Computed values

At the HSE06-D3(BJ)//r2SCAN+rVV10 level, the etch step (*Si)GeH2F → *SiF + GeH2(g) (GeH2 leaving) on Si(111), with one H on each top Si atom (1.15 nm² cell) (remark: its k-points omit Γ, so the gap may be too wide) shows a calculated gap between the highest occupied and lowest unoccupied levels of the thin slab before reaction, including surface states of 1.85 eV, a HOMO level of the slab before the etch step (E<sub>vac</sub> = 0) of -5.49 eV, a position of the slab's lowest empty level prior to reaction, with the vacuum level set to zero of -3.63 eV, a calculated HOMO–LUMO gap of the thin slab after the step (including surface states, any gaseous product removed) of 1.84 eV, an E<sub>HOMO</sub> of the reacted slab (E<sub>vac</sub> = 0, any gas product removed) of -5.50 eV and a position of the slab's lowest empty electronic level after the step and loss of any gaseous product (vacuum level set to zero) of -3.66 eV.

According to HSE06-D3(BJ)//r2SCAN+rVV10, the reaction O-H* + GeMe4 → O-GeMe3* + CH4 (first ligand exchange) on (101)-oriented alpha-cristobalite SiO<sub>2</sub> with a silanol number of 4.9 OH/nm2 (all single silanols) (1.63 nm² cell) has a calculated gap between the highest occupied and lowest unoccupied levels of the unreacted thin slab (surface states included) of 7.75 eV, an E<sub>HOMO</sub> (slab, vs. vacuum, before reaction) of -9.20 eV, a slab ε<sub>LUMO</sub> referenced to the vacuum level (before reaction) of -1.45 eV, a calculated thin-slab band gap including surface states at the transition state of 5.76 eV, a calculated post-reaction bandgap of the thin slab with surface states included and any volatile product desorbed of 6.80 eV and a post-reaction HOMO level of the slab relative to E<sub>vac</sub> (any gaseous by-product removed) of -7.91 eV.